Calculated properties

Q: What does DFT-r2SCAN give for In5GaP5As (P3m1) (+1% biaxial strain in the (11-20) plane)?
A: The lowest optical phonon at the zone centre (negative if imaginary) is 33.88 cm⁻¹.

As measured, MgF2 (P42/mnm) has a band gap of 12.2 eV.
Task: estimate the DFT (LDA) result for PdF2-type MgF2.
Answer: calculated smallest direct gap 7.061 eV

Q: What does DFT-r2SCAN give for Cr2MnMo3V6 (No. 65) (+2.4% axial strain along [010] at fixed cross-section) (remark: without LO-TO splitting)?
A: The top optical phonon is 333 cm⁻¹.

Task: estimate the r2SCAN+SOC result for SnAgBa (No. 194).
Answer: volume 33 Å³ per atom

Task: estimate the DFT-PBEsol result for ordered AuAlSTe0.5Se0.5 (No. 1).
Answer: energy of formation -0.5 eV per atom

Task: estimate the r2SCANh result for Na3SbS2Se2 (No. 42).
Answer: calculated band gap 2.6 eV

Task: estimate the MACE-MPA-0 (machine-learned potential) result for ordered Sr5Mg0.5Cd0.5 (No. 139).
Answer: bulk modulus 14 GPa

Q: What does DFT-HSE06 give for YCaSeS (No. 160)?
A: The elastic Debye temperature is 382.5 K.

Task: estimate the MS2 result for ordered CaAuP0.5Sb0.5 (No. 156) (P = 3 GPa).
Answer: density of states within about 0.2 eV of the Fermi level 0.112 states/eV per atom

Q: What does HSE03 give for ordered Ge0.5Si3.5C (No. 160)?
A: The density of states within about 0.2 eV of the Fermi level is 0.050 states/eV per atom.

Task: estimate the DFT-r2SCAN result for Na2Ag2Cl3Br (P4/mmm).
Answer: energy of formation -1.3 eV per atom

Q: What does PET-OMat-S (machine-learned potential) give for RuBaAs (No. 129) (ε_biax = -1% in the (001) plane)?
A: The volume is 29 Å³ per atom.